Computed values

PBEsol+SOC gives UOsGa5 (P4/mmm) a net magnetic moment of 0.00 μB/atom.